Calculated properties

crystal	case	functional	r(Pt–C) of the scissile bond [Å]	Pt-C MBO (bond broken on reaction)	r(H–O) of the scissile bond [Å]	H-O MBO (bond broken on reaction)	distance between the Pt and O atoms that become bonded in the reaction [Å]	bond order (Mayer) of the Pt–O bond formed on going from reactants to products
product complex of the gas-phase protolysis Pt(CH3)3Cp + HCOOH → Pt(HCOO)(CH3)3 + CpH	calculated as a singlet	ωB97X-D3(BJ)	2.56	0.44	4.12	0.00	2.24	0.59